[SOGGA] CoFe₁₅ in #221, neutral Va(Fe) center (site 3 of 4), Co-rich limit, 32-atom supercell (remark: doubtful: it includes the strain energy of another functional's geometry): defect formation energy = 2.60 eV
[r2SCAN] Ni₂ScTi in #123, (110) slab, 4.3 Å thick: mean distance to the nearest neighbour = 2.386 Å, distance between the film's outermost nuclei = 2.356 Å, shortest distance between two atoms = 2.310 Å
[vdW-DF-C09] Ag3SF2 in C2/m, Se substituting for S, 1 in 5 (remark: doubtful: it includes the strain energy of another functional's geometry): substitution energy = 0.79 eV
[HSE06] I₃In₂Na in #71, (001) slab, 21.5 Å thick: mean distance to the nearest neighbour = 3.312 Å, distance between the film's outermost nuclei = 19.57 Å, shortest distance between two atoms = 3.127 Å
[HSE06] silver gallium telluride in #122, Ge(Te) center, 1 in every 16 substituted: lattice constant c = 12.03 Å, mean distance from the doped site to its 4 nearest neighbours = 2.517 Å, change in volume per atom = -1.892 %
[r2SCAN] MgCdS2 in R3m, neutral Cd vacancy (site 1 of 2), 32-atom cell: mean outward shift of the defect site's first shell of neighbours = 0.014 Å, largest shift of a host atom = 0.046 Å
[r2SCAN] CuNi₈ in #139: net moment = 0.62 μB/atom
[r2SCAN+SOC] AlCTi₂ MAX phase in #194, Ir(Al) center, 12.5% Ir-doped: density of states within about 0.4 eV of the Fermi level = 0.490 states/eV per atom